Computed values

compound; space group; system; functional; remark; result
product complex of the gas-phase protolysis InCp + HBr → InBr + CpH; -; singlet state; ωB97X-D3(BJ); -; "entropy difference ΔS vs. free reactants (298 K, 1 bar) -112.1 J/(mol K); Σq_Hirshfeld (atoms of reactant 1) 0.30 e"
elementary step cyclo[CH(CH₂CH₃)CH₂CH₂CH₂CH₂]* → cyclo[C(CH₂CH₃)CH₂CH₂CH₂CH₂]* + H* on the Co/Si-terminated CoSi₂(110) surface; -; -; harmonic transition-state theory on RPBE//rev-vdW-DF2; -; "log10 of the site-normalized backward rate constant in s⁻¹ at unit coverages, 300 °C 7.5; log₁₀ of the surface reaction probability per collision from the gas phase at 300 °C -19.9"
PtAl; P213; free-standing 1.22 nm thick (100) film, 10 atomic layers, both faces Al/Pt-terminated and cut 0.92 Å above the next Al/Pt layer, with 4.2 F atoms/nm² adsorbed in an ordered layer on the top face, 300 K, current along the more conductive in-plane <100> axis; r²SCAN; not checked against measurements; "conductance per unit width in the ballistic limit (Fermi energy shifted by -0.2 eV) 5.26 G₀/nm; conductance per unit width in the ballistic limit (Fermi energy shifted by -0.1 eV) 3.63 G₀/nm; conductance per unit width in the ballistic limit (Fermi energy shifted by +0.1 eV) 4.39 G₀/nm; conductance per unit width in the ballistic limit (Fermi energy shifted by +0.2 eV) 4.42 G₀/nm"
tetragonal strontium titanium oxide; I4/mcm; Tc substitutional on Ti, charge +2, spin 1/2, about C1 symmetry, nucleus: Tc with 6 O at 1.82 to 1.98 Å, part of the defect and with the most spin; HSE; some of the distortion may be the host's own; "atomic spin population (Voronoi partitioning) 0.711 electrons; site-projected net spin of s character (PAW sphere) 0.003 electrons; p-projected spin magnetization within the atom's PAW sphere 0.002 electrons; d-projected spin magnetization within the atom's PAW sphere 0.702 electrons; f-electron spin density integrated over the atomic PAW sphere 0.001 electrons"
the transition state in the aqueous oxidation of the Si-H bond of SiH2(GeH3)-H (a cluster model of SiGe) by H2SO5; -; "3 further explicit waters, etchant at 1 mol/L, its parts already together, one-step oxidation; at this point: Si-O forms, H-O forms, Si-H breaks, O-O breaks and 2 H transfers"; B3LYP-D4/C-PCM; -; "Si-H bond distance (bond to the leaving group) 1.595 angstrom; unsigned wavenumber of the imaginary mode 785 1/cm; r(Si–O, forming) 2.931 angstrom; angle between the forming bond and the leaving-group bond 8 degrees"
Pd₂Al₃; P3̄m1; freestanding 0.8-nm-thick (101̄0)-oriented thin film, 7 atomic layers, Al-terminated on both sides, T = 300 K, transport along [0001]; PBEsol + non-self-consistent spin-orbit coupling on rescaled r²SCAN geometries; not checked against measurements; "conductance per unit width in the ballistic limit (Fermi energy shifted by -0.2 eV) 3.33 G₀/nm; conductance per unit width in the ballistic limit (Fermi energy shifted by -0.1 eV) 3.35 G₀/nm; conductance per unit width in the ballistic limit (Fermi energy shifted by +0.1 eV) 3.13 G₀/nm; conductance per unit width in the ballistic limit (Fermi energy shifted by +0.2 eV) 3.40 G₀/nm"
cubic gallium monophosphide; -; Sb substitutional on Ga, charge +2, atom: P with 3 Ga at 2.41 Å and 1 Sb at 2.49 Å, 2.5 Å from the defect; r²SCAN; -; "ground-state partial charge on phosphorus from Bader analysis -0.69 e; change in P Bader charge relative to the perfect crystal 0.11 e"
one-electron reduction of aqueous [VF₅(OH)]⁻ to [VF₅(OH)]²⁻; -; -; ωB97M-V/C-PCM//B3LYP-D4 with no outer waters and a literature proton hydration energy; the same calculation in ωB97M-V/SMD missed its lab check; E° vs SHE 1.67 V
Ge₄SeS₃; P1̄; N substitutional on S, atomically ordered alloy, substitution at the 2i Wyckoff site, 3 neighbouring Ge atoms, average site–Ge distance 2.44 Å; HSE; "may be too deep; a lower state may be missing; not checked against measurements"; "trap level E_t − E_v (0/−) 0.15 eV; trap depth E_c − E_t (0/−) 1.48 eV"
I-terminated Ge(100)-(2×1) (one I per dimer atom); -; etch step (*Ge)2(*GeI)GeI + F2(g) → (*Ge)2GeIF + *GeIF (F2 breaking the Ge-Ge dimer bond), cell area 1.28 nm²; r²SCAN+rVV10; -; dipole moment change Δμ_z per cell (z pointing out of the surface, after minus before the step, any volatile product removed) 0.01 e Å
gaseous La(NH2)(OiPr)2⁻; -; doublet, anion of: amidodiisopropoxolanthanum; ωB97X-D3(BJ); -; ZPE correction 5.905 eV
reaction Co(tmeda)Cl* → CoCl* + tmeda* on Co(0001); -; tmeda: tetramethylethylenediamine; optB88-vdW//rev-vdW-DF2; "the same calculation in rev-vdW-DF2 missed its lab check; a pose with a barely broken bond is lower; no saddle, and the path may rise further"; activation energy along the proposed path, from the adsorbed reactant 0.99 eV